First-principles data

Crystal & Symmetry & System & Functional & Remark & Calculated electronic band gap [eV] \\
\hline
Ag2NaInI4 & P2/m & on the lattice of K2NaInI4 & r²SCAN & - & 2.2 \\
TiHf$_2$Te$_6$ & P-3m1, #164 & (0001) plane strained biaxially by +2% & HSE06+D3(BJ) & - & 0.0 \\
Y2LuGaN & P4/mmm & - & optB88-vdW & - & 0.0 \\
CaGeN & P4/nmm & +1% uniaxial strain along [001] & HSE06 & - & 0.0 \\
TiCaN$_2$ & Pmmn, #59 & - & PBEsol & - & 0.6 \\
RuWTa & Amm2, #38 & - & HSE12 & - & 0.0 \\
HgSnSeTe & P-6m2, #187 & - & v2-sregTM & - & 0.0 \\
Pt$_2$CsFr$_3$H$_4$ & Amm2, #38 & under biaxial strain of +3% in the (100) plane, other dimensions fixed & HSE06 & - & 2.0 \\
MoW$_4$Nb & C2/m, #12 & under 2 GPa & optB88-vdW & - & 0.0 \\
AlYI$_4$ & C2/m, #12 & - & DD-RSH-CAM & - & 1.7 \\
AlVO$_3$ & R-3, #148 & - & HSE06 & doubtful & 2.4 \\
InCdRh & Imma, #74 & - & HSE06 & - & 0.0 \\
ordered RbIBr$_{0.5}$Cl$_{0.5}$ & Cm, #8 & applied [001]–[010] shear of +2.25% & HSE06 & - & 3.0 \\
PtMg$_2$SrGe & I4mm, #107 & - & r2SCAN+SOC & - & 0.0 \\
GaIn$_2$AsP$_2$ & I-4m2, #119 & - & HSE06 & - & 1.2 \\
Na2SnMg2Te4 & C2/m & - & HSE06 & - & 1.2 \\
Al$_2$CuPt$_3$ & P3m1, #156 & (0001) plane strained biaxially by +2.4% & rMS-RPBEl & - & 0.0 \\
CoCu2Sn2 & P3m1 & at 16 GPa & HSE06 & - & 0.0 \\
Y4Au3Cd & P4/mmm & - & HSE06 & - & 0.0 \\
Hf$_2$GeN & P6$_3$/mmc, #194 & (0001) plane strained biaxially by +1.2% & r²SCAN & - & 0.0 \\
MgPbSSe & R3m & - & HSE06 & - & 1.3 \\
TiCd$_2$Se$_2$S$_2$ & Fmm2, #42 & in the unit cell of Cd$_2$SnSe$_2$S$_2$ & LAK & - & 1.6 \\
V$_3$ZrC$_4$ & Pmm2, #25 & in the unit cell of TiV$_3$C$_4$ & HSE06 & - & 0.0 \\
Au2HgSiS3Te & Cm & +2.25% biaxial strain in the (001) plane, other dimensions held & SCAN+rVV10 & - & 0.2 \\
WAl5 & R-3c & - & r2SCAN+SOC & - & 0.0 \\
AlZnScO$_4$ & Imma, #74 & in the unit cell of ScZnGaO$_4$ & evGW0@r2SCAN & - & 5.6 \\
SnHfMg$_4$O$_8$ & F-43m, #216 & - & WC & - & 2.4 \\
SnScSbTe$_4$ & R3m, #160 & uniaxial strain ∥ [0001]: -1% & HSEsol & - & 0.6 \\
AlLuLa$_2$S$_6$ & R3, #146 & - & PBEsol & - & 1.9 \\
Ta$_3$TiC$_2$P$_2$ & P3m1, #156 & in the unit cell of TiV$_3$C$_2$P$_2$ & HSE03+SOC & - & 0.0 \\
K3TeF & Pm-3m & - & DSH & - & 4.3 \\
ZnAg$_2$SiSSe$_3$ & Cm, #8 & (100) plane strained biaxially by -2.4% & DD-r2SCANH & - & 1.9 \\